Calculated properties

o-HfO2 [Pca2_1], C-on-O substitution adjacent to a N-on-O substitution (CO–NO), charge 0, spin 1/2, on the O site with 4 Hf at a mean 2.18 Å and the O site with 4 Hf at a mean 2.18 Å, about C1 symmetry, nucleus: Hf with 6 O at 2.07 to 2.22 Å and 1 C at 2.37 Å, 2.37 Å from the atom with the most spin
functional: HSE06
remark: the electron may be partly the host's own; the isotropic part lacks core polarization
A_iso(¹⁷⁷Hf): 71.8 MHz
¹⁷⁷Hf anisotropic hyperfine parameter b (A∥ = a + 2b): 5.94 MHz

ordered Hf0.5Zr0.5O2 [Pc], W-on-Hf substitution adjacent to an Y-on-Zr substitution (WHf–YZr), polar orthorhombic phase, Hf and Zr in alternate (001) planes, charge -1, spin 1, about C1 symmetry, nucleus: Hf with 7 O at 2.03 to 2.26 Å, 3.48 Å from the atom with the most spin
functional: r2SCAN on HSE06 geometries
remark: hardly checked against measurements for such a metal; the isotropic part lacks core polarization
A_iso(¹⁷⁷Hf): 5.69 MHz
¹⁷⁷Hf anisotropic hyperfine parameter b (A∥ = a + 2b): 0.25 MHz